Relaxed structures from a DFT study of Ga on Ge's site next to S on Ge's site in Ge (Fd-3m)

They can include metastable forms and reference structures, such as a clean host or a free molecule. Learned potentials proposed many of the starting structures, and made any amorphous part.

A periodic cell (GaGe214S, charge +1), relaxed in HSE06:
216
Lattice="-16.9712 0.0001 0 -0.0001 16.9732 0 0 0 -16.9735" pbc="T T T"
Ge -16.263 0.703 -16.266
Ge -10.608 0.706 -16.267
Ge -4.95 0.708 -16.267
Ge -13.433 3.532 -16.269
Ge -7.779 3.535 -16.267
Ge -2.118 3.544 -16.258
Ge -16.259 6.35 -16.283
Ge -10.607 6.365 -16.267
Ge -4.947 6.368 -16.269
Ge -13.441 9.196 -16.261
Ge -7.771 9.198 -16.258
Ge -2.121 9.195 -16.267
Ge -16.267 12.019 -16.253
Ge -10.611 12.023 -16.266
Ge -4.965 12.028 -16.283
Ge -13.437 14.85 -16.265
Ge -2.119 14.846 -16.261
Ge -7.782 14.854 -16.269
Ge -12.021 2.118 -14.852
Ge -6.366 2.12 -14.854
Ge -0.707 2.117 -14.853
Ge -14.845 4.948 -14.857
Ge -9.194 4.949 -14.854
Ge -12.021 7.779 -14.856
Ge -0.68 7.781 -14.878
Ge -9.197 10.608 -14.853
Ge -3.534 10.636 -14.878
Ge -6.367 13.442 -14.857
Ge -9.196 16.266 -14.852
Ge -3.536 16.267 -14.856
Ge -3.544 4.963 -14.839
Ge -6.352 7.771 -14.839
Ge -14.866 10.594 -14.836
Ge -12.029 13.433 -14.848
Ge -0.722 13.421 -14.836
Ge -14.854 16.259 -14.848
Ge -13.436 0.703 -13.438
Ge -7.784 0.71 -13.438
Ge -2.12 0.703 -13.439
Ge -16.255 3.527 -13.447
Ge -10.604 3.531 -13.438
Ge -4.948 3.532 -13.436
Ge -13.419 6.35 -13.443
Ge -7.783 6.367 -13.436
Ge -2.073 6.372 -13.444
Ge -16.28 9.166 -13.421
Ge -10.611 9.195 -13.439
Ge -4.943 9.243 -13.444
Ge -13.449 12.019 -13.434
Ge -7.788 12.032 -13.447
Ge -2.149 12.007 -13.421
Ge -16.267 14.839 -13.434
Ge -10.611 14.851 -13.438
Ge -4.965 14.868 -13.443
Ge -14.824 7.781 -12.05
Ga -0.677 10.638 -12.053
Ge -3.534 13.463 -12.05
Ge -14.849 2.117 -12.023
Ge -9.189 2.125 -12.023
Ge -3.537 2.114 -12.025
Ge -12.015 4.943 -12.024
Ge -0.704 4.927 -12.026
Ge -6.361 4.954 -12.033
Ge -3.567 7.748 -12.041
Ge -9.2 7.778 -12.025
Ge -12.025 10.611 -12.025
Ge -6.387 10.611 -12.026
Ge -14.866 13.421 -12.008
Ge -9.197 13.438 -12.023
Ge -12.023 16.264 -12.021
Ge -6.371 16.273 -12.024
Ge -0.705 16.263 -12.025
Ge -16.258 6.372 -10.657
Ge -4.943 12.029 -10.657
Ge -16.263 0.703 -10.61
Ge -10.606 0.708 -10.609
Ge -4.952 0.705 -10.608
Ge -13.444 3.544 -10.612
Ge -7.774 3.54 -10.604
Ge -2.12 3.522 -10.609
Ge -10.609 6.363 -10.608
Ge -4.96 6.355 -10.571
Ge -13.435 9.195 -10.609
Ge -7.793 9.195 -10.609
S -2.161 9.154 -10.569
Ge -16.28 12.007 -10.581
Ge -10.611 12.024 -10.61
Ge -13.441 14.846 -10.611
Ge -7.771 14.843 -10.612
Ge -2.121 14.852 -10.609
Ge -12.026 2.126 -9.194
Ge -6.366 2.118 -9.194
Ge -0.705 2.114 -9.193
Ge -9.197 4.949 -9.194
Ge -3.539 4.924 -9.191
Ge -14.862 4.963 -9.186
Ge -0.689 7.748 -9.163
Ge -12.021 7.782 -9.197
Ge -6.39 7.776 -9.191
Ge -14.824 10.636 -9.195
Ge -9.2 10.611 -9.193
Ge -3.567 10.626 -9.163
Ge -12.021 13.441 -9.194
Ge -6.352 13.424 -9.186
Ge -0.68 13.463 -9.195
Ge -14.846 16.267 -9.194
Ge -9.188 16.261 -9.194
Ge -3.533 16.266 -9.197
Ge -13.434 0.708 -7.78
Ge -7.78 0.705 -7.779
Ge -2.122 0.705 -7.778
Ge -16.265 3.532 -7.781
Ge -10.609 3.535 -7.779
Ge -4.959 3.525 -7.77
Ge -13.433 6.368 -7.782
Ge -7.789 6.356 -7.77
Ge -2.159 6.355 -7.77
Ge -16.258 9.243 -7.787
Ge -10.609 9.193 -7.778
Ge -4.96 9.156 -7.77
Ge -13.419 12.028 -7.765
Ge -7.783 12.022 -7.781
Ge -2.073 12.029 -7.787
Ge -16.259 14.868 -7.765
Ge -10.607 14.853 -7.78
Ge -4.947 14.854 -7.782
Ge -14.848 2.121 -6.363
Ge -9.195 2.12 -6.364
Ge -3.535 2.118 -6.363
Ge -12.022 4.949 -6.364
Ge -6.368 4.947 -6.361
Ge -0.697 4.954 -6.368
Ge -14.863 7.771 -6.378
Ge -9.197 7.78 -6.363
Ge -12.015 10.61 -6.358
Ge -6.361 10.619 -6.368
Ge -14.845 13.442 -6.363
Ge -9.194 13.439 -6.363
Ge -3.544 13.424 -6.378
Ge -12.021 16.267 -6.364
Ge -6.365 16.265 -6.364
Ge -0.706 16.273 -6.358
Ge -3.539 7.776 -6.339
Ge -0.704 10.611 -6.342
Ge -2.126 3.54 -4.955
Ge -13.444 9.198 -4.958
Ge -7.774 9.19 -4.955
Ge -2.118 14.843 -4.958
Ge -16.264 0.71 -4.946
Ge -10.608 0.706 -4.949
Ge -4.95 0.705 -4.949
Ge -13.435 3.535 -4.95
Ge -7.782 3.533 -4.947
Ge -16.265 6.367 -4.947
Ge -10.609 6.364 -4.949
Ge -4.959 6.356 -4.94
Ge -2.121 9.195 -4.937
Ge -16.255 12.032 -4.941
Ge -10.605 12.023 -4.946
Ge -4.948 12.022 -4.947
Ge -13.433 14.854 -4.947
Ge -7.78 14.852 -4.95
Ge -12.022 2.12 -3.535
Ge -6.365 2.12 -3.534
Ge -0.707 2.125 -3.54
Ge -14.848 4.949 -3.535
Ge -9.195 4.95 -3.534
Ge -3.535 4.949 -3.532
Ge -12.026 7.779 -3.541
Ge -6.366 7.78 -3.532
Ge -0.705 7.778 -3.529
Ge -14.849 10.608 -3.532
Ge -9.189 10.608 -3.54
Ge -3.537 10.611 -3.529
Ge -12.022 13.437 -3.533
Ge -6.366 13.439 -3.535
Ge -0.708 13.438 -3.532
Ge -14.85 16.266 -3.533
Ge -9.194 16.266 -3.535
Ge -3.536 16.261 -3.541
Ge -13.435 0.706 -2.12
Ge -7.78 0.706 -2.121
Ge -2.121 0.708 -2.123
Ge -16.264 3.531 -2.124
Ge -10.608 3.535 -2.121
Ge -4.95 3.535 -2.12
Ge -13.434 6.365 -2.122
Ge -7.78 6.364 -2.12
Ge -2.122 6.363 -2.12
Ge -16.263 9.195 -2.117
Ge -10.606 9.194 -2.123
Ge -4.952 9.193 -2.12
Ge -13.436 12.023 -2.118
Ge -7.784 12.023 -2.124
Ge -2.12 12.024 -2.117
Ge -16.263 14.851 -2.118
Ge -10.609 14.852 -2.12
Ge -4.95 14.853 -2.122
Ge -14.849 2.118 -0.707
Ge -9.194 2.12 -0.707
Ge -3.536 2.126 -0.702
Ge -12.021 4.95 -0.708
Ge -6.365 4.949 -0.706
Ge -0.706 4.943 -0.714
Ge -14.846 7.779 -0.708
Ge -9.188 7.779 -0.702
Ge -3.533 7.782 -0.708
Ge -12.023 10.606 -0.706
Ge -6.371 10.609 -0.714
Ge -0.705 10.611 -0.704
Ge -14.854 13.433 -0.7
Ge -9.196 13.437 -0.707
Ge -3.536 13.441 -0.708
Ge -12.023 16.264 -0.706
Ge -6.365 16.267 -0.708
Ge -0.709 16.264 -0.706

A periodic cell (GaGe214S, net moment 1 μB), relaxed in HSE06:
216
Lattice="-16.9712 0.0001 0 -0.0001 16.9732 0 0 0 -16.9735" pbc="T T T"
Ge -16.257 0.691 -16.274
Ge -10.602 0.701 -16.271
Ge -4.944 0.706 -16.27
Ge -13.426 3.526 -16.276
Ge -7.771 3.533 -16.272
Ge -2.109 3.526 -16.278
Ge -16.249 6.343 -16.297
Ge -10.595 6.361 -16.275
Ge -4.94 6.365 -16.269
Ge -13.429 9.189 -16.274
Ge -7.759 9.192 -16.255
Ge -2.114 9.189 -16.269
Ge -16.266 12.012 -16.251
Ge -10.607 12.017 -16.265
Ge -4.957 12.02 -16.281
Ge -13.433 14.841 -16.269
Ge -7.778 14.849 -16.267
Ge -2.115 14.834 -16.256
Ge -12.015 2.113 -14.856
Ge -6.361 2.119 -14.856
Ge -0.701 2.105 -14.864
Ge -14.837 4.942 -14.865
Ge -9.183 4.947 -14.858
Ge -3.531 4.934 -14.868
Ge -12.008 7.774 -14.864
Ge -0.667 7.768 -14.889
Ge -14.849 10.582 -14.852
Ge -9.186 10.606 -14.852
Ge -3.527 10.627 -14.873
Ge -6.36 13.437 -14.856
Ge -14.851 16.247 -14.851
Ge -9.192 16.261 -14.852
Ge -3.534 16.26 -14.857
Ge -6.333 7.777 -14.828
Ge -12.027 13.426 -14.847
Ge -0.727 13.402 -14.822
Ge -16.243 3.51 -13.458
Ge -13.405 6.343 -13.453
Ge -2.059 6.324 -13.49
Ge -13.428 0.69 -13.445
Ge -7.777 0.706 -13.441
Ge -2.115 0.697 -13.443
Ge -10.594 3.526 -13.445
Ge -4.942 3.531 -13.442
Ge -7.771 6.365 -13.439
Ge -16.256 9.159 -13.445
Ge -10.603 9.191 -13.442
Ge -4.909 9.226 -13.421
Ge -13.451 12.012 -13.435
Ge -7.769 12.02 -13.439
Ge -2.143 11.979 -13.395
Ge -16.267 14.829 -13.435
Ge -10.606 14.842 -13.44
Ge -4.956 14.859 -13.439
Ge -3.494 7.699 -12.077
Ge -14.813 7.768 -12.063
Ga -0.679 10.561 -12.051
Ge -14.838 2.105 -12.029
Ge -9.183 2.121 -12.026
Ge -3.532 2.11 -12.03
Ge -12.003 4.937 -12.03
Ge -0.688 4.911 -12.042
Ge -6.346 4.959 -12.031
Ge -9.188 7.779 -12.027
Ge -12.02 10.606 -12.029
Ge -6.355 10.618 -12.008
Ge -14.88 13.402 -12.003
Ge -9.188 13.434 -12.024
Ge -3.544 13.445 -12.035
Ge -12.021 16.252 -12.023
Ge -6.37 16.268 -12.026
Ge -0.704 16.255 -12.026
Ge -16.212 6.324 -10.671
S -2.022 8.98 -10.707
Ge -16.258 0.697 -10.615
Ge -10.61 0.71 -10.614
Ge -4.948 0.701 -10.612
Ge -13.424 3.526 -10.621
Ge -7.766 3.541 -10.611
Ge -2.113 3.519 -10.617
Ge -10.601 6.362 -10.613
Ge -4.933 6.368 -10.588
Ge -13.433 9.189 -10.616
Ge -7.776 9.195 -10.613
Ge -16.307 11.979 -10.587
Ge -10.605 12.019 -10.613
Ge -4.969 12.065 -10.604
Ge -13.446 14.834 -10.616
Ge -2.119 14.843 -10.611
Ge -7.793 14.867 -10.609
Ge -12.017 2.122 -9.197
Ge -6.361 2.116 -9.199
Ge -0.7 2.11 -9.198
Ge -14.834 4.935 -9.199
Ge -3.531 4.925 -9.199
Ge -9.183 4.954 -9.198
Ge -0.653 7.699 -9.235
Ge -12.017 7.779 -9.202
Ge -6.354 7.798 -9.191
Ge -14.829 10.627 -9.203
Ge -9.19 10.609 -9.196
Ge -12.019 13.434 -9.198
Ge -0.695 13.445 -9.186
Ge -6.385 13.459 -9.188
Ge -14.845 16.26 -9.196
Ge -9.203 16.275 -9.195
Ge -3.532 16.26 -9.198
Ge -3.589 10.701 -9.141
Ge -13.432 0.706 -7.785
Ge -7.78 0.709 -7.782
Ge -2.118 0.701 -7.782
Ge -16.26 3.531 -7.788
Ge -10.602 3.539 -7.786
Ge -4.952 3.526 -7.778
Ge -13.433 6.365 -7.79
Ge -7.767 6.368 -7.785
Ge -2.143 6.368 -7.797
Ge -16.281 9.226 -7.821
Ge -10.603 9.191 -7.784
Ge -4.957 9.224 -7.773
Ge -13.421 12.02 -7.773
Ge -7.781 12.027 -7.779
Ge -2.126 12.066 -7.761
Ge -16.263 14.859 -7.774
Ge -10.609 14.852 -7.783
Ge -4.952 14.857 -7.778
Ge -14.846 2.119 -6.369
Ge -9.192 2.124 -6.367
Ge -3.531 2.116 -6.368
Ge -12.019 4.952 -6.371
Ge -6.36 4.95 -6.37
Ge -0.7 4.959 -6.383
Ge -14.874 7.777 -6.397
Ge -9.186 7.78 -6.37
Ge -3.539 7.798 -6.375
Ge -12.013 10.606 -6.364
Ge -6.376 10.618 -6.354
Ge -0.722 10.618 -6.375
Ge -14.846 13.437 -6.37
Ge -9.197 13.438 -6.364
Ge -12.022 16.264 -6.367
Ge -6.365 16.271 -6.365
Ge -0.704 16.268 -6.36
Ge -3.542 13.46 -6.345
Ge -16.26 0.706 -4.952
Ge -10.604 0.705 -4.955
Ge -13.43 3.533 -4.959
Ge -7.776 3.538 -4.954
Ge -2.119 3.541 -4.964
Ge -16.263 6.365 -4.958
Ge -10.601 6.365 -4.959
Ge -4.945 6.368 -4.962
Ge -13.447 9.192 -4.97
Ge -2.118 9.195 -4.954
Ge -16.262 12.02 -4.96
Ge -13.435 14.849 -4.951
Ge -7.777 14.85 -4.952
Ge -4.948 0.709 -4.949
Ge -7.785 9.197 -4.944
Ge -10.607 12.021 -4.946
Ge -4.951 12.027 -4.948
Ge -2.121 14.867 -4.936
Ge -12.022 7.778 -3.551
Ge -12.018 2.118 -3.54
Ge -6.362 2.124 -3.537
Ge -0.705 2.121 -3.546
Ge -14.844 4.947 -3.546
Ge -9.189 4.952 -3.54
Ge -3.532 4.954 -3.546
Ge -6.36 7.78 -3.544
Ge -0.704 7.779 -3.541
Ge -14.85 10.606 -3.543
Ge -9.198 10.608 -3.532
Ge -3.534 10.609 -3.539
Ge -12.024 13.435 -3.535
Ge -6.365 13.438 -3.532
Ge -0.706 13.434 -3.541
Ge -14.85 16.261 -3.537
Ge -9.191 16.264 -3.538
Ge -3.535 16.275 -3.526
Ge -13.431 0.701 -2.126
Ge -7.774 0.705 -2.125
Ge -2.116 0.71 -2.119
Ge -16.257 3.526 -2.135
Ge -10.601 3.532 -2.128
Ge -4.944 3.539 -2.127
Ge -13.427 6.361 -2.134
Ge -7.77 6.365 -2.128
Ge -2.117 6.362 -2.128
Ge -16.259 9.191 -2.126
Ge -10.607 9.191 -2.122
Ge -4.946 9.191 -2.126
Ge -13.437 12.018 -2.122
Ge -7.783 12.021 -2.122
Ge -2.117 12.019 -2.124
Ge -16.261 14.842 -2.123
Ge -10.605 14.848 -2.124
Ge -4.947 14.852 -2.12
Ge -14.846 2.113 -0.714
Ge -9.189 2.118 -0.711
Ge -3.533 2.121 -0.712
Ge -12.014 4.946 -0.715
Ge -0.7 4.937 -0.726
Ge -6.359 4.952 -0.71
Ge -14.837 7.774 -0.72
Ge -9.178 7.778 -0.707
Ge -3.528 7.779 -0.712
Ge -12.018 10.603 -0.71
Ge -6.365 10.606 -0.716
Ge -0.701 10.605 -0.709
Ge -14.855 13.426 -0.701
Ge -9.194 13.435 -0.705
Ge -3.532 13.434 -0.71
Ge -12.02 16.26 -0.709
Ge -6.363 16.264 -0.707
Ge -0.708 16.252 -0.708
